transition-state theory on ωB97M-V//r²SCAN+rVV10 predicts that MoO2Cl2 adsorbed on a full inhibitor layer of (dimethylamino)trimethylsilane (bound by SiMe3(NMe2) + F* → C2H6N* + SiC3H9F; 2.5 per nm²), less one molecule per cell, on a-HfO2 with 6.7 F/nm² (surface cell area 1.19 nm², p = 10 Pa) (remark: not checked against measurements; one patch of a glass that a learned potential made; the slab has a lower form; with estimated vibrations) has a log10 of the equilibrium fractional coverage by the intact molecule, ignoring reactions (400 °C) of -4.5.

transition-state theory on r²SCAN+rVV10 gives Mo(CO)6 adsorbed on a full inhibitor layer of HCOOH (bound by HCOOH → CHO2* + ½ H2; 5.6 per nm²) on bare TiN(100) surface (surface cell area 1.78 nm², p = 10 Pa) (remark: not checked against measurements; its electronic state is in doubt; with estimated vibrations) a log10 of the equilibrium fractional coverage by the intact molecule, ignoring reactions (250 °C) of -9.9.